trigonal Na2TiCl6 (sodium hexachlorotitanate(IV)) (P-3m1) by r²SCAN+U+rVV10 -> bulk modulus B 24 GPa